Ga5AlNP5 (Cm); PET-MAD-S 1.6 (machine-learned potential); Hill-averaged shear modulus GH 53.69 GPa; Young's modulus E in the Hill approximation 133.9 GPa; Γ-point frequency of the computational cell's topmost phonon branch 532.8 1/cm; Voigt-Reuss-Hill Poisson ratio ν_VRH 0.247; Vickers hardness (empirical model) 8.107 GPa; vL (polycrystal) 6.291 km/s
tetragonal Fe1 In3 (P4_2/mnm); PBEsol; Hill-averaged shear modulus GH 50.54 GPa; Young's modulus E in the Hill approximation 127.3 GPa; elastic stiffness constant C11 151.7 GPa; elastic stiffness constant C12 59.16 GPa; elastic stiffness constant C13 64.90 GPa
orthorhombic In1 Lu1 O3 (Imma); PBEsol; Hill-averaged shear modulus GH 46.09 GPa; Young's modulus E in the Hill approximation 125.7 GPa; Voigt-Reuss-Hill Poisson ratio ν_VRH 0.363; vL (polycrystal) 5.010 km/s; polycrystalline transverse sound velocity 2.320 km/s
Hf2ZrCN2 (I4mm); PET-OMat-S (machine-learned potential); Hill-averaged shear modulus GH 154.8 GPa; Young's modulus E in the Hill approximation 382.6 GPa; elastic stiffness constant C11 441.6 GPa; elastic stiffness constant C12 174.1 GPa; elastic stiffness constant C13 112.8 GPa; elastic stiffness constant C33 488.6 GPa